Task: estimate the RPBE//rev-vdW-DF2 result for β-Nb3Br8 (remark: not checked against measurements; open d shells are described poorly without a U).
Answer: E_f (from solid Nb and Br₂ gas) -0.88 eV/atom